DFT results

formula & space group & method & rigidity modulus [GPa] & E [GPa] & negative ratio of transverse to axial strain & density [g cm⁻³] & modulus of hydrostatic compression [GPa] & universal anisotropy index A^U & observed \\
\hline
Sr2AgGa2 & C2/m & DFT-r2SCAN & 17.1 & 42.1 & 0.23 & 5.11 & 20.1 & 2.5 & - \\
SrFeAl11 & C2/m & DFT-r2SCAN & 44.7 & 112 & 0.26 & 3.28 & 75.7 & 0.48 & - \\
Cu2ZnSi & R-3m & DFT-r2SCAN & 41.4 & 113 & 0.36 & 7.38 & 132 & 1.6 & - \\
Sc8Ni2Ag & C2/m & DFT-r2SCAN & 24.0 & 64.5 & 0.34 & 4.20 & 68.0 & 0.56 & - \\
SrCu2(TeO3)2Cl2 & P2_1 & DFT-r2SCAN & 25.7 & 65.9 & 0.28 & 4.88 & 50.6 & 0.78 & - \\
Sc2Zn6Si3 & P-62m & DFT-r2SCAN & 54.1 & 137 & 0.26 & 5.29 & 96.8 & 0.05 & - \\
ordered Hf0.5Ti0.5C & R-3m & DFT-r2SCAN & 189 & 452 & 0.20 & 9.17 & 250 & 0.00 & - \\
strontium disilicide (SrSi2) & P4_332 & DFT-r2SCAN & 35.0 & 88.6 & 0.27 & 3.41 & 63.3 & 0.89 & density = 3.35 g/cm³ (cubic), bulk modulus = 50.3 GPa (SrSi2 type) \\
DyAl2Si2 & P-3m1 & DFT-r2SCAN & 47.1 & 119 & 0.27 & 4.55 & 84.8 & 0.60 & - \\
Cu2O(AsO4) & Pc & DFT-r2SCAN & 37.6 & 96.0 & 0.28 & 4.75 & 67.9 & 0.37 & - \\
Ta6Ru5Rh & C2/m & DFT-r2SCAN & 96.5 & 258 & 0.34 & 14.9 & 266 & 0.23 & - \\
AgMgNiF6 & C2/c & r2SCAN+U & 28.1 & 75.5 & 0.34 & 4.57 & 77.4 & 0.57 & - \\